{"formula": "CaAgAuZn₂", "sg": "Imm2, orthorhombic", "xc": "r2SCAN", "orbital-resolved DOS at E_F for Ca 3d (eV⁻¹ per Ca atom)": 0.43, "orbital-resolved DOS at E_F for Ag 4d (eV⁻¹ per Ag atom)": 0.038, "orbital-resolved DOS at E_F for Au 5d (eV⁻¹ per Au atom)": 0.046, "orbital-resolved DOS at E_F for Zn 3d (eV⁻¹ per Zn atom)": 0.006}
{"formula": "ThCo9Si2", "sg": "I41/amd", "xc": "r2SCAN", "Drude plasma frequency [eV]": 2.24, "root-mean-square Fermi velocity [×10⁵ m/s]": 1.96, "ρ_0 × λ [×10⁻¹⁶ Ω m²]": 25.9, "lowest Drude plasma frequency [eV]": 2.13, "Drude plasma energy (maximum over directions) [eV]": 2.45, "best-axis ρλ [×10⁻¹⁶ Ω m²]": 23.1}
{"formula": "BaNi3Ga2", "sg": "P6/mmm", "xc": "r2SCAN", "remark": "metallic, and in good metals electrons carry most of the heat", "Wiedemann–Franz electronic thermal conductivity at 300 K [W/m·K]": 35, "Pugh's ratio B/G": 2.20, "longitudinal sound velocity [km s⁻¹]": 4.57, "transverse acoustic velocity [km s⁻¹]": 2.43, "Debye-averaged speed of sound [km s⁻¹]": 2.72, "Debye temperature (Θ_D) [K]": 318, "theoretical minimum κ_L [W/m·K]": 0.81}
{"formula": "Cr₂VO₅", "sg": "I4₁/amd, tetragonal", "xc": "r2SCAN+U", "mean Bader atomic volume of chromium [Å3]": 8.3, "mean Bader atomic volume of vanadium [Å3]": 8.2, "mean Bader atomic volume of oxygen [Å3]": 14.0}
{"formula": "RuIrGaGe", "sg": "F4̄3m, cubic", "xc": "r2SCAN", "electronic density of states at the Fermi level N(E_F) [per eV per atom]": 0.12}
{"formula": "EuIrIn₄", "sg": "Cmcm, orthorhombic", "xc": "r2SCAN", "indium 5s occupation number per atom": 1.1, "DOS-weighted average of E − E_F over occupied In 5s states [eV]": -5.53, "indium 5p occupation number per atom": 1.9, "DOS-weighted average of E − E_F over occupied In 5p states [eV]": -3.02}
{"formula": "CsPaH₂F₈", "sg": "P3̄, trigonal", "xc": "r2SCAN", "main component V_zz of the EFG tensor at H [×10²¹ V/m²]": 3.89, "quadrupole asymmetry parameter for hydrogen": 0.00, "size of the H NMR quadrupolar coupling C_Q [MHz]": 0.269, "highest ν_NQR(H) [MHz]": 0.202}
{"formula": "Cu₄Si", "sg": "I4/m, tetragonal", "xc": "r2SCAN", "bulk modulus K [GPa]": 166}
{"formula": "Sc₃Cu₄Ga₄", "sg": "Immm, orthorhombic", "xc": "r2SCAN", "ρλ along the worst axis [×10⁻¹⁶ Ω m²]": 15.7}
{"formula": "Ca₄Ga₂Ge₅", "sg": "P2/m, monoclinic", "xc": "r2SCAN", "first-neighbor distance r(Ga–Ga) [angstrom]": 2.37, "nearest-neighbour bond length d(Ga–Ge) [angstrom]": 2.45, "first-neighbor distance r(Ge–Ge) [angstrom]": 2.49, "nearest-neighbour bond length d(Ca–Ge) [angstrom]": 3.06}
{"formula": "V₂NiPd", "sg": "P4/mmm, tetragonal", "xc": "r2SCAN", "size of the Ni NMR quadrupolar coupling C_Q [MHz]": 3.38, "highest ν_NQR(Ni) [MHz]": 1.69, "main component V_zz of the EFG tensor at Pd [×10²¹ V/m²]": 3.65, "quadrupole asymmetry parameter for palladium": 0.00, "size of the Pd NMR quadrupolar coupling C_Q [MHz]": 58.3, "highest ν_NQR(Pd) [MHz]": 17.5}
{"formula": "RbNi(CN)₂Cl", "sg": "I4/mmm, tetragonal", "xc": "r2SCAN", "main component V_zz of the EFG tensor at N [×10²¹ V/m²]": -5.79, "quadrupole asymmetry parameter for nitrogen": 0.17, "size of the N NMR quadrupolar coupling C_Q [MHz]": 2.86, "highest ν_NQR(N) [MHz]": 2.27, "main component V_zz of the EFG tensor at Cl [×10²¹ V/m²]": 8.09, "quadrupole asymmetry parameter for chlorine": 0.00}
{"formula": "NbRhAuZn", "sg": "P4mm, tetragonal", "xc": "r2SCAN", "orbital-resolved DOS at E_F for Nb 4d (eV⁻¹ per Nb atom)": 0.93, "orbital-resolved DOS at E_F for Rh 4d (eV⁻¹ per Rh atom)": 0.25, "orbital-resolved DOS at E_F for Au 5d (eV⁻¹ per Au atom)": 0.094, "orbital-resolved DOS at E_F for Zn 3d (eV⁻¹ per Zn atom)": 0.008}
{"formula": "La₃RuAu₂", "sg": "Cmmm, orthorhombic", "xc": "r2SCAN", "reflectance at 450 nm [%]": 51, "reflectance at 550 nm [%]": 58, "reflectance at 633 nm [%]": 57, "reflectance at 650 nm [%]": 57}
{"formula": "Ba₄In₂Te₂S₅", "sg": "P4/mbm, tetragonal", "xc": "r2SCAN+rVV10 shifted to the HSE06 gap", "zero-frequency electronic refractive index": 2.43, "high-frequency dielectric constant": 5.90, "589 nm refractive index": 2.59, "long-wavelength Δn": 0.089, "birefringence (λ = 589 nm)": 0.102, "constringence": 11}
{"formula": "Fr₅NbO₄F₂", "sg": "Amm2, orthorhombic", "xc": "HSE06", "calculated minimum vertical gap between the valence and conduction bands [eV]": 4.54, "calculated SOC-corrected band gap [eV]": 4.48, "calculated SOC-corrected minimum direct gap [eV]": 4.48}